Compound & Symmetry & experiment & Functional & Theoretical bandgap energy [eV] \\
\hline
SbSeBr & P3m1 & SbSeBr (SbSI type, Pnma): band gap 1.84 eV & vdW-DF3-opt2 & 0.85 \\